First-principles data

Crystal	System	Theory	Remark	Voronoi atomic spin population ρ [electrons]
m-hafnium(IV) oxide	scandium-silicon pair (ScHf–SiHf), charge 0, spin 1/2, about C1 symmetry, nucleus: Hf with 7 O at 2.03 to 2.25 Å, 2.21 Å from the atom with the most spin	DD-PBE0 on HSE06 geometries	a lower, rearranged state exists	-0.015